Calculated properties

compound  symmetry  system  functional  remark  result  experimental value
ZnNbF$_{6}$ (zinc niobium fluoride)  P312, trigonal  -  GGA-PBEsol  -  formation energy from the elements -2.66 eV atom⁻¹  -
SnGe3Te4  Pm-3m  -  SCAN+rVV10  -  formation energy from the elements -0.06 eV atom⁻¹  -
Pd8CuAu  Cmmm  -  MS2  -  D(E) averaged from about 0.4 eV below to about 0.4 eV above E$_{F}$ 1.327 states/eV per atom  -
HfSn$_{2}$O$_{6}$ (hafnium tin oxide)  P-31m, trigonal  +1.2% uniaxial strain along [0001]  r2SCAN meta-GGA  -  average volume per atom 12.2 Å3/atom  -
SrAg2Te2  P-3m1  -  GGA-PBEsol  -  hole effective mass m$_{h}$* harmonically averaged over directions 0.180 m_e  -
Te3SeO8  C2  -  MS-B86bl  -  formation energy from the elements -0.81 eV atom⁻¹  -
Hg$_{4}$MgS$_{4}$Se  R3m, rhombohedral  -  HISS  -  theoretical energy band gap 1.19 eV  -
ZnO  P63mc  -  GGA-PBEsol  without LO-TO splitting  highest Γ-point phonon frequency 542 cm^-1  -
intermetallic CoRh$_{2}$Au  I-4m2, tetragonal  -  GGA-PBEsol  -  theoretical energy band gap 0.00 eV  -
Cd$_{2}$Ba$_{4}$Sb$_{3}$P  Cm, monoclinic  -  PET-MAD-S 1.6 (machine-learned potential)  -  VRH shear modulus G 16.96 GPa; Hill-averaged Young's modulus 43.97 GPa; Poisson's ratio (Hill) 0.297; aggregate compressional wave velocity V$_{P}$ 3.298 km/s; isotropic aggregate V$_{S}$ 1.773 km/s; Debye temperature (elastic) 178.4 K  -
intermetallic ScTi$_{5}$Ru$_{2}$Al$_{4}$  I4mm, tetragonal  -  vdW-DF-cx  -  D(E) averaged from about 0.4 eV below to about 0.4 eV above E$_{F}$ 0.919 states/eV per atom  -
intermetallic Ta$_{3}$Ir$_{5}$  Amm2, orthorhombic  at 12 GPa  r2SCAN meta-GGA  -  longest Ir bond length in the first coordination shell 2.836 angstrom; volume change -3.563 %  -
SnCdAg$_{2}$Se$_{2}$S$_{2}$  Pm, monoclinic  -  GGA-PBEsol  -  average volume per atom 25.5 Å3/atom  -
Mg$_{2}$PbI$_{6}$ (magnesium lead iodide)  C2/m, monoclinic  -  r2SCAN+rVV10  -  average volume per atom 37.4 Å3/atom  -
Rb$_{2}$CsAt$_{3}$  P-3m1, trigonal  +1% biaxial strain in the (0001) plane  r2SCAN meta-GGA  -  average volume per atom 57.6 Å3/atom  -
ZrSnC$_{2}$ (zirconium tin carbide)  P3m1, trigonal  -  DFT-LDA  -  average volume per atom 15.9 Å3/atom  -
MgCdHgSe$_{3}$ (magnesium cadmium mercury selenide)  Cm, monoclinic  -  PET-OMAD-S (machine-learned potential)  -  incompressibility 48 GPa  -
intermetallic Nb$_{5}$Cr  Cmmm, orthorhombic  -  DFT-LDA  doubtful: it includes the strain energy of another functional's geometry  formation energy from the elements 0.08 eV atom⁻¹  -
SnGeSi$_{6}$  P-42m, tetragonal  -  GGA-PBEsol  -  average volume per atom 21.9 Å3/atom  -
hafnon (hafnium silicate)  -  +2% biaxial strain in the (110) plane  mBJ  -  theoretical energy band gap 6.93 eV  unstrained HfSiO4 (amorphous): band gap 6.0 eV
Pt$_{4}$Ti$_{4}$GeSi$_{3}$  I-42m, tetragonal  -  PET-OMAD-S (machine-learned potential)  -  average volume per atom 16.8 Å3/atom  -
CsRbK$_{2}$I$_{4}$ (cesium rubidium potassium iodide)  P2/m, monoclinic  -  GGA-PBEsol  -  formation energy from the elements -1.65 eV atom⁻¹  -
Al$_{4}$PAs$_{3}$  Pmm2, orthorhombic  -  PET-OMat-S (machine-learned potential)  without LO-TO splitting  highest Γ-point phonon frequency 405 cm^-1  -
AuGe$_{2}$ (gold germanide)  C2/c, monoclinic  -  GGA-PBEsol  -  total EPC strength λ 0.842; electron mean free path λ (300 K) 5.832 nm  -